Simulation summary

[DFT (PBEsol)] Ni2GeO4 (Fd-3m): largest on-site spin moment = 1.538 Bohr magnetons, median optical transition energy = 4.274 eV [measured: ordered moment 2.2 μB (cubic, for Ni, 4.2 K)]
[HSE06+D3(BJ)] Sn2PtS6 (C2/m), at 6 GPa: average volume per atom = 19 Å3/atom
[r2SCAN meta-GGA] In2Al3AsP4 (R3m), -0.8% biaxial strain in the (0001) plane: average volume per atom = 23 Å3/atom
[rVV10] Mn6GaGe (P4/mmm) (remark: not the ground state): K0 = 172 GPa
[HSE06 hybrid DFT] Sn2LaTaO6 (R-3): computed minimum direct band gap = 3.672 eV, median optical transition energy = 7.558 eV
[mBEEF] CrB-type ScSi (Cmcm): computed bandgap = 0.0 eV [measured: band gap 0 eV (metallic, no gap)]
[DFT-LDA] Re4Fe7RhSi4 (P-43m): total magnetic moment per atom = 0.6 Bohr magnetons per atom
[r2SCAN+rVV10] TaW2Mo8 (C2/m): formation energy per atom = -0.1 eV atom⁻¹